DFT results

CCr₂Mo₂N₃ (space group P3m1, trigonal) by LDA => electronic DOS in a window of about ±0.4 eV centered on the Fermi energy 0.490 states/eV per atom
CuGa₃Ir₄La₂ (space group P4̄m2, tetragonal), neutral Ir monovacancy (site 1 of 3), 30-atom cell by SG4 => electronic DOS in a window of about ±0.4 eV centered on the Fermi energy 0.506 states/eV per atom
N₂ScZr (space group R3̄m, rhombohedral), As substitutional on N, 1 in 14 by r2SCAN+D3(BJ)-ATM => electronic DOS in a window of about ±0.4 eV centered on the Fermi energy 0.237 states/eV per atom
Al₄Ca₃Pd₄ (space group I4̄2m, tetragonal) by r2SCAN+rVV10 => electronic DOS in a window of about ±0.4 eV centered on the Fermi energy 0.455 states/eV per atom
Ca3Mg2Ag (space group P4/mmm), In substituting for Mg, 1 in 8 by vdW-DF-cx => electronic DOS in a window of about ±0.4 eV centered on the Fermi energy 0.736 states/eV per atom
K2NbSnO6 (space group Fm-3m), As substituting for Sn, 1 in 4 by HISS => electronic DOS in a window of about ±0.4 eV centered on the Fermi energy 0.262 states/eV per atom
ordered Zr₁.₅Ti₁.₅TaSi₄ (space group Pm, monoclinic), neutral Ti monovacancy (site 1 of 3), 32-atom cell by PBEsol => electronic DOS in a window of about ±0.4 eV centered on the Fermi energy 0.419 states/eV per atom
GaLaMgPd₂ (space group I4̄m2, tetragonal), Pb substitutional on Ga, 1 in 5 by PBEsol => electronic DOS in a window of about ±0.4 eV centered on the Fermi energy 0.597 states/eV per atom
Ga₄IrRu₂Sr (space group R3̄m, rhombohedral), Ni substitutional on Ir, 1 in 4 by HSE12s => electronic DOS in a window of about ±0.4 eV centered on the Fermi energy 0.406 states/eV per atom
Al₂Mo₅Ti (space group P4̄m2, tetragonal) by vdW-DF3-opt2 => electronic DOS in a window of about ±0.4 eV centered on the Fermi energy 0.674 states/eV per atom
Hf5Nb3CN7 (space group Pm) by r2SCAN => electronic DOS in a window of about ±0.4 eV centered on the Fermi energy 0.367 states/eV per atom
hexagonal NTa₂ (space group P3̄1m, trigonal), Sr substitutional on Ta, 1 in 18 by rMS-RPBEl => electronic DOS in a window of about ±0.4 eV centered on the Fermi energy 0.324 states/eV per atom